SbAsP2 (P1), ultrathin sheet, 2-layer / PBE+D3(BJ) (remark: doubtful) / VBM depth below vacuum: 3.7 eV
GeAs, Al_{Ge} defect (site 3 of 3) in a sheet, 16.7% Al doping / r²SCAN (remark: doubtful) / b: 21.95 Å
TaWMoN3 (R3), Bi_{W} defect, 1-in-4 doping, with +0.75% equibiaxial strain parallel to (0001) / WC (remark: doubtful: it includes the strain energy of another functional's geometry) / ΔE_sub: 3.8 eV
HgZn4S5 (Cm), Bi_{S} defect (site 3 of 5), substituted fraction x = 1/15 / GGA-PBEsol / average distance from the dopant site to its 4 nearest neighbors: 2.809 Å / atomic volume change ΔΩ/Ω0: 2.420 %